Simulation summary

ZrTiCo2Cu2In2 (P-4m2), -1.6% equibiaxial strain in (110); DFT-PBEsol (remark: without LO-TO splitting); top zone-centre optical mode: 247 cm-1
Li2AuInCl6 (R3); DFT-r2SCAN; electron effective mass: 0.50 m0
Mg2SnPbS2Se2 (Cm); WC; calculated E_g (direct): 1.302 eV
Ca3MgC8 (Immm); AM05; electron effective mass: 0.49 m0
Y3Bi5O4 (C2); DFT-r2SCAN; ΔH_f: -1.6 eV atom⁻¹
Ca3Sn (Pm-3m); DFT-r2SCAN (remark: doubtful); average electron speed at the Fermi level: 1.740 10⁵ m/s
Ge2SSe3 (Cm), -3.6% equibiaxial strain in (001), other strain components zero; rVV10; calculated E_g (direct): 0.673 eV
AgCd2InS4 (I-42m), -4.5% equibiaxial strain in (001), other strain components zero; DFT-HSE06; calculated E_g (direct): 1.954 eV; E_strained − E_unstrained: 43.33 meV/atom; mean biaxial stress (tension positive): -6.783 GPa
ZrTaB4 (P6/mmm), 2 + 2 superlattice; DFT-r2SCAN; calculated bandgap energy: 0.0 eV
FePtNi (I4mm), +0.8% equibiaxial strain in (110); PBEsol+DMFT; largest local d moment surviving at long times in the paramagnet: 2.595 μB; maximum equal-time d-shell moment: 2.816 μB
Na2WOCl5 (I4mm); DFT-r2SCAN; ΔH_f: -1.6 eV atom⁻¹
LaLu3Co4Si4 (I4mm); rev-vdW-DF2; mean density of states in a window of roughly ±0.4 eV centred on E_F: 0.691 states/eV per atom